Simulation summary

According to r2SCAN, tetragonal LaAgIn6 in P4/mmm has a position of the reflectivity dip of 620 nm and a R_min at the reflectivity dip of 63 %. According to r2SCAN, trigonal Y3Rh2Ir in P-3m1 has a position of the reflectivity dip of 420 nm and a R_min at the reflectivity dip of 31 %. According to r2SCAN, Cu4AgAl3 in Pmma has a position of the reflectivity dip of 670 nm and a R_min at the reflectivity dip of 54 %. According to r²SCAN+rVV10, orthorhombic Sr2Pd3Sb3 in Immm has a position of the reflectivity dip of 550 nm and a R_min at the reflectivity dip of 39 %. According to r2SCAN, CaNiRuAs2 in I-4m2 has a position of the reflectivity dip of 410 nm and a R_min at the reflectivity dip of 34 %. At the r2SCAN level, monoclinic Sc4PTe2Se in P2/m shows a position of the reflectivity dip of 470 nm and a R_min at the reflectivity dip of 26 %. At the r2SCAN level, rhombohedral Fe4Co3 in R-3m shows a position of the reflectivity dip of 480 nm and a R_min at the reflectivity dip of 51 %. According to r2SCAN, cubic ZrCo4Pd in F-43m has a position of the reflectivity dip of 470 nm and a R_min at the reflectivity dip of 53 %. At the r²SCAN+U level, tetragonal Co2O(PO4) in I41/amd shows a position of the reflectivity dip of 530 nm and a R_min at the reflectivity dip of 5 %. At the r2SCAN level, tetragonal Hf5Ru4Zn in P4/mmm shows a position of the reflectivity dip of 420 nm and a R_min at the reflectivity dip of 45 %. According to r²SCAN+rVV10, YZrSb in P4/nmm has a position of the reflectivity dip of 600 nm and a R_min at the reflectivity dip of 38 %. At the r2SCAN level, tetragonal LaCo2Al9 in I41/amd shows a position of the reflectivity dip of 420 nm and a R_min at the reflectivity dip of 54 %. According to r2SCAN, orthorhombic Co2NiGa8 in Cmmm has a position of the reflectivity dip of 560 nm and a R_min at the reflectivity dip of 44 %. According to r2SCAN, monoclinic Ba2PdAu2 in C2/m has a position of the reflectivity dip of 430 nm and a R_min at the reflectivity dip of 33 %. According to r2SCAN, cubic ScHfIrPt in F-43m has a position of the reflectivity dip of 480 nm and a R_min at the reflectivity dip of 22 %. According to r2SCAN, cubic YPdPtSn in F-43m has a position of the reflectivity dip of 450 nm and a R_min at the reflectivity dip of 21 %. According to r2SCAN, orthorhombic Y2Ag3Al5 in Ibam has a position of the reflectivity dip of 520 nm and a R_min at the reflectivity dip of 46 %. At the r2SCAN level, tetragonal Zr4Rh3Ir in I4/mmm shows a position of the reflectivity dip of 490 nm and a R_min at the reflectivity dip of 34 %. At the r2SCAN level, orthorhombic YZrIr in Pnma shows a position of the reflectivity dip of 490 nm and a R_min at the reflectivity dip of 39 %. According to r2SCAN, hexagonal RuBe2 in P63/mmc has a position of the reflectivity dip of 400 nm and a R_min at the reflectivity dip of 54 %. At the r²SCAN+rVV10 level, Ca2SnAs2 in P4/mbm shows a position of the reflectivity dip of 580 nm and a R_min at the reflectivity dip of 38 %. At the r2SCAN level, monoclinic LaPtAu in C2/m shows a position of the reflectivity dip of 620 nm and a R_min at the reflectivity dip of 42 %. At the r2SCAN level, hexagonal LaNi2Au3 in P6/mmm shows a position of the reflectivity dip of 390 nm and a R_min at the reflectivity dip of 53 %. At the r2SCAN level, cubic Sr3Rh4Ge4 in I-43m shows a position of the reflectivity dip of 550 nm and a R_min at the reflectivity dip of 41 %. According to r2SCAN, hexagonal TmPdSn in P-62m has a position of the reflectivity dip of 470 nm and a R_min at the reflectivity dip of 41 %. At the r2SCAN level, hexagonal Lu2CTe in P63/mmc shows a position of the reflectivity dip of 390 nm and a R_min at the reflectivity dip of 26 %. At the r2SCAN level, orthorhombic La6NiZn5 in Immm shows a position of the reflectivity dip of 660 nm and a R_min at the reflectivity dip of 57 %. According to r2SCAN, CaMg4Ir in Pmma has a position of the reflectivity dip of 480 nm and a R_min at the reflectivity dip of 52 %. According to r2SCAN, tetragonal ScCu5Zn2 in P4/mmm has a position of the reflectivity dip of 520 nm and a R_min at the reflectivity dip of 42 %. According to r2SCAN, rutile niobium dioxide has a position of the reflectivity dip of 400 nm and a R_min at the reflectivity dip of 12 %. At the r2SCAN level, rhombohedral LiPdF6 in R-3 shows a position of the reflectivity dip of 570 nm and a R_min at the reflectivity dip of 6 %. According to r2SCAN, orthorhombic SrNiSn2 in Pnma has a position of the reflectivity dip of 630 nm and a R_min at the reflectivity dip of 44 %.